DFT results

[r²SCAN] ordered In0.8Ga0.2Sb0.4As0.6 in Cm, no. 8, +0.5% (100) biaxial strain: longest distance from Sb to its first shell of neighbours = 2.834 Å, strain normal to the (100) plane = -0.317 %